Computed values

When a surface Zn atom (bonded to 5 O; 2.5 Å below the adsorbate-free surface's top heavy atom) beside reacted AlMe3 (split into C2H6Al (on O) and CH3 (on Ga)) on amorphous InGaZnO4 with 6.9 OH per nm² (coverage 0.86 per nm²) is calculated with r²SCAN ΔSCF on r²SCAN+rVV10 geometries (remark: its lab check passed, but had no case like this; one small patch, and a learned potential made the glass; the surface is metastable, as it has a lower form; its calibration, in a metal, may not carry over; other products may be lower), the zinc 2p3/2 ionisation energy referred to the adsorbate-free surface's vacuum level after calibration against a single measured line is 1025.92 eV. We ran HSE06 ΔSCF on r²SCAN+rVV10 geometries on a surface Zn atom (bonded to 4 O; 1.3 Å below the adsorbate-free surface's top heavy atom; one of 4 alike) beside reacted InMe3 (split into C2H6In (on O) and CH3 (on Zn)) on hydroxylated wurtzite ZnO(0001) (5.6 bridging OH/nm²) (coverage 0.92 per nm²) (remark: its lab check passed, but had no case like this; the slab has an unscreened polarization field; the slab's own field lowers the top's lines by roughly 0.2 eV against the substrate's; its calibration, in a metal, may not carry over; other products may be lower) and found that its zinc 2p3/2 ionisation energy referred to the adsorbate-free surface's vacuum level after calibration against a single measured line is 1024.56 eV.